DFT results

gaseous Al(NEt2)3 (name: tris(diethylamido)aluminium) was studied in ωB97X-D3(BJ), where its E_ZPE equals 11.449 eV.

gaseous Sc(OH)⁺ (doublet, cation of: hydroxoscandium) was studied in ωB97X-D3(BJ), where its E_ZPE equals 0.348 eV.

gaseous ZrCp2Me2⁺ (doublet, cation of: bis(cyclopentadienyl)dimethylzirconium) was studied in ωB97X-D3(BJ), where its E_ZPE equals 6.530 eV.

gaseous Sb(vinyl)2⁺ (singlet, cation of: divinylantimony) was studied in ωB97X-D3(BJ), where its E_ZPE equals 2.308 eV.

gaseous GeF2(NH2)2 (name: diaminodifluorogermane) was studied in ωB97X-D3(BJ), where its E_ZPE equals 1.557 eV.

gaseous CrS⁺ (quartet, cation of: chromium monosulfide) was studied in ωB97X-D3(BJ), where its E_ZPE equals 0.025 eV and its harmonic wave number ν̃_harm equals 397 cm-1.

gaseous NiCl (name: nickel monochloride) was studied in ωB97X-D3(BJ), where its E_ZPE equals 0.023 eV and its harmonic wave number ν̃_harm equals 366 cm-1.

Within ωB97X-D3(BJ), gaseous Mn(O2CH)2⁺ (quintet, cation of: bis(formato)manganese) is found to have an E_ZPE of 1.327 eV.

gaseous Al(acac)3⁺ (doublet, cation of: tris(acetylacetonato)aluminium) was studied in ωB97X-D3(BJ), where its E_ZPE equals 9.316 eV.

gaseous YCl3(NH3)⁻ (doublet, anion of: amminetrichloroyttrium) was studied in ωB97X-D3(BJ), where its E_ZPE equals 1.103 eV, its lowest normal-mode frequency (harmonic) equals 46 cm-1 and its largest harmonic wavenumber equals 3637 cm-1.

gaseous OsS3 (name: osmium trisulfide) was studied in ωB97X-D3(BJ), where its E_ZPE equals 0.139 eV.

Within ωB97X-D3(BJ), gaseous In(iPr)2⁺ (singlet, cation of: diisopropylindium) is found to have an E_ZPE of 5.097 eV.